First-principles data

At the DFT (PBEsol) level, Lu substituting for Sc in CaScZn4 (space group F-43m) (1 in 4) shows a ΔE_sub of 0.03 eV.
According to r2SCAN+D3(BJ), a neutral C vacancy (3-fold site) in CaC4O4 (space group I41/amd) (36-atom cell, from the pure elements) has a ΔE_f of 1.31 eV.